Calculated properties

| Formula | Space group | Functional | Result |
|---|---|---|---|
| CdCoS2Sb2 | Pm, No. 6 | LDA | lowest zone-center optical phonon frequency (negative if imaginary) 67.59 cm⁻¹ |
| C4CrNbW2 | Pmm2, No. 25 | PBE | formation energy per atom -0.1 eV/atom |